{"compound": "GaInZrY", "space_group": "P4mm", "system": "keeping the ScZrInGa lattice", "method": "HSE06", "remark": "doubtful", "⟨v_F⟩ [10⁵ m/s]": 4.240}